{"formula": "wurtzite AlN", "case": "point defect Pd_{Al}, charge -2, spin 1/2, about Cs symmetry, nucleus: N with 3 Al at 1.82 Å and 1 Pd at 2.15 Å, 2.15 Å from the atom with the most spin", "xc": "HSE06", "principal component of A(¹⁴N) with the smallest absolute value [MHz]": 8.24, "¹⁴N principal hyperfine coupling constant (middle by magnitude) [MHz]": 8.30, "A(¹⁴N) principal value (largest in magnitude) [MHz]": 24.5, "core-polarization contribution to the ¹⁴N isotropic hyperfine coupling constant [MHz]": -4.89}